DFT results

YHgNS [R-3m] was studied in PET-OMat-S+D3(BJ) (machine-learned potential) (remark: without LO-TO splitting), where its highest Γ-point phonon frequency equals 329 1/cm.

In3Al2N4As [R3m] was studied in DFT (PBEsol) (remark: without LO-TO splitting), where its highest Γ-point phonon frequency equals 711 1/cm.

Within DFT (PBEsol), HfTa2CN2 [Immm] (remark: without LO-TO splitting) is found to have a highest Γ-point phonon frequency of 716 1/cm.

GePb3 [I-42d] was studied in DFT-LDA (remark: without LO-TO splitting), where its highest Γ-point phonon frequency equals 185 1/cm.

Au2Ga2Te3Se [C2] ((001) in-plane biaxial strain of -3.6%, no out-of-plane cell relaxation) was studied in SevenNet-l3i5 (machine-learned potential) (remark: without LO-TO splitting), where its highest Γ-point phonon frequency equals 208 1/cm.

Within DFT (PBEsol), FrKBr2 [R-3m] (on the lattice of FrKCl2) (remark: without LO-TO splitting) is found to have a highest Γ-point phonon frequency of 141 1/cm.

Within PET-OMat-S (machine-learned potential), V4SiS8 [F-43m] (remark: without LO-TO splitting) is found to have a highest Γ-point phonon frequency of 456 1/cm.

TaMo2CN2 [Cm] was studied in PET-OMat-S (machine-learned potential) (remark: without LO-TO splitting), where its highest Γ-point phonon frequency equals 671 1/cm.